Formula & Space group & Case & Functional & Remark & Result \\
\hline
indium vanadate & I4$_1$/a & on the lattice of ScVO4 & r²SCAN & - & nearest-neighbor distance averaged over all atoms 1.805 angstrom; average distance from the In site to its 8 nearest neighbors 2.241 angstrom \\
WSn2Se6 & P-6m2 & on the lattice of WMo2Se6 & r²SCAN+rVV10 & - & nearest-neighbor distance averaged over all atoms 2.488 angstrom; average distance from the Sn site to its 6 nearest neighbors 2.966 angstrom \\
GeSi$_3$ & P3m1 & on the lattice of SnSi3 & r²SCAN & - & nearest-neighbor distance averaged over all atoms 2.468 angstrom; average distance from the Ge site to its 4 nearest neighbors 2.494 angstrom \\
hexagonal Fe$_3$Ge & - & +2.4% uniaxial strain along [0001], other dimensions held & GGA-PBEsol & - & nearest-neighbor distance averaged over all atoms 2.490 angstrom; d$_{min}$(Ge–first shell) 2.538 angstrom; maximum distance from Ge to its first-shell neighbors 2.607 angstrom \\
Ag$_3$InSe$_2$ & R32 & on the lattice of Ag3AuSe2 & r²SCAN & - & nearest-neighbor distance averaged over all atoms 2.729 angstrom; average distance from the In site to its 2 nearest neighbors 2.688 angstrom \\
Pd4Cu3Ge & I4/mmm & +2.4% biaxial strain in the (001) plane, other dimensions held & r²SCAN & - & nearest-neighbor distance averaged over all atoms 2.633 angstrom; d$_{min}$(Ge–first shell) 2.634 angstrom; maximum distance from Ge to its first-shell neighbors 3.130 angstrom \\
CoNi2Al3 & P4/mmm & on the lattice of CoNi2Ga3 & r²SCAN & - & nearest-neighbor distance averaged over all atoms 2.479 angstrom; average first-shell bond length around the Al site 2.564 angstrom \\
C15 Co$_2$Nb & - & -3.6% uniaxial strain along [111], other dimensions held & r²SCAN & - & nearest-neighbor distance averaged over all atoms 2.429 angstrom; d$_{min}$(Co–first shell) 2.302 angstrom; maximum distance from Co to its first-shell neighbors 2.358 angstrom \\
HfV4CN4 & R3m & on the lattice of HfNb4CN4 & GGA-PBEsol & doubtful & nearest-neighbor distance averaged over all atoms 2.123 angstrom; average distance from the V site to its 6 nearest neighbors 2.219 angstrom \\
CuNiSbS3 & P212121 & +1% biaxial strain in the (001) plane, other dimensions held & r²SCAN & - & nearest-neighbor distance averaged over all atoms 2.284 angstrom; d$_{min}$(Cu–first shell) 2.279 angstrom; maximum distance from Cu to its first-shell neighbors 2.295 angstrom \\
beta-gallium(III) selenide & Cc & +2% uniaxial strain along [001], other dimensions held & r²SCAN & - & nearest-neighbor distance averaged over all atoms 2.392 angstrom; d$_{min}$(Se–first shell) 2.339 angstrom; maximum distance from Se to its first-shell neighbors 2.481 angstrom \\
S$_2$Se$_2$TiW & P$\bar{3}$m1 & +1% biaxial strain in the (0001) plane, other dimensions held & r²SCAN+D3(BJ) & - & nearest-neighbor distance averaged over all atoms 2.465 angstrom; d$_{min}$(Ti–first shell) 2.409 angstrom; maximum distance from Ti to its first-shell neighbors 2.556 angstrom \\